Calculated properties

## gaseous CoF(OH), name: fluoro(hydroxo)cobalt
G0W0@ωB97X-D3(BJ)//ωB97X-D3(BJ) results
remark: not checked against measurements
binding energy of occupied level 13 (counted from the highest, with levels of like energy grouped): 15.0 eV
binding energy of occupied level 14 (counted from the highest, with levels of like energy grouped): 15.6 eV
binding energy of occupied level 15 (counted from the highest, with levels of like energy grouped): 15.9 eV
binding energy of occupied level 16 (counted from the highest, with levels of like energy grouped): 17.0 eV
binding energy of occupied level 17 (counted from the highest, with levels of like energy grouped): 17.6 eV
binding energy of occupied level 18 (counted from the highest, with levels of like energy grouped): 30.5 eV

## gaseous RhF5, name: rhodium pentafluoride
G0W0@ωB97X-D3(BJ)//ωB97X-D3(BJ) results
remark: not checked against measurements
binding energy of occupied level 13 (counted from the highest, with levels of like energy grouped): 18.4 eV
binding energy of occupied level 14 (counted from the highest, with levels of like energy grouped): 18.8 eV
binding energy of occupied level 15 (counted from the highest, with levels of like energy grouped): 19.0 eV
binding energy of occupied level 16 (counted from the highest, with levels of like energy grouped): 19.5 eV
binding energy of occupied level 17 (counted from the highest, with levels of like energy grouped): 19.6 eV
binding energy of occupied level 18 (counted from the highest, with levels of like energy grouped): 20.0 eV